1. Ti2TaWN4 in P3m1, trigonal: revPBE+U average DOS within approximately ±0.4 eV of the Fermi level 0.399 states/eV per atom
2. EuGe2-type CaSi2: revPBE+D3(BJ) average DOS within approximately ±0.4 eV of the Fermi level 0.181 states/eV per atom
3. In2Ga4P3Sb3 in Pmm2, orthorhombic: r2SCAN+SOC average DOS within approximately ±0.4 eV of the Fermi level 0.028 states/eV per atom
4. Sn4Ge3C in P-43m, cubic: DFT (PBE) average DOS within approximately ±0.4 eV of the Fermi level 0.180 states/eV per atom, excess enthalpy over a mechanical mixture of F-43m SnC and F-43m SnGe 145.8 meV atom⁻¹
5. NbSnS4 in P-3m1, trigonal, Sb_{S} defect (next to 3 Nb), 25% Sb: LDA (VWN) average DOS within approximately ±0.4 eV of the Fermi level 0.379 states/eV per atom
6. TiPtSTe3 in Pm, monoclinic, Bi_{Te} defect (site 2 of 3), 1 in 12: DFT (LDA) average DOS within approximately ±0.4 eV of the Fermi level 0.304 states/eV per atom
7. Hf3Zr2N5 in R-3m, rhombohedral: DFT (PBEsol) average DOS within approximately ±0.4 eV of the Fermi level 0.304 states/eV per atom
8. Hf8AlGa3 in P422: AM05 average DOS within approximately ±0.4 eV of the Fermi level 0.945 states/eV per atom
9. L12 La3In in Pm-3m, cubic, neutral V_{La} defect, 32-atom cell: DFT (LDA) average DOS within approximately ±0.4 eV of the Fermi level 1.230 states/eV per atom
10. insizwaite (PtBi2): DFT (PBEsol) average DOS within approximately ±0.4 eV of the Fermi level 0.365 states/eV per atom
11. Hf4Tl2Sn in Cmmm: DFT (PBE) average DOS within approximately ±0.4 eV of the Fermi level 0.440 states/eV per atom
12. Heusler LiPd2Ge in Fm-3m, neutral Pd vacancy, 32-atom cell: LAK average DOS within approximately ±0.4 eV of the Fermi level 0.375 states/eV per atom